We ran PET-MAD-S 1.6 (machine-learned potential) on Tl2TiBr6 (C2/m) (on the lattice of Tl2ZrBr6) (remark: without LO-TO splitting) and found that its highest-frequency Γ mode without LO–TO splitting is 243 cm⁻¹.
We ran optB86b-vdW on fluorine (F) (C2/m, monoclinic) (at 4.5 GPa) (remark: without LO-TO splitting) and found that its highest-frequency Γ mode without LO–TO splitting is 942 cm⁻¹.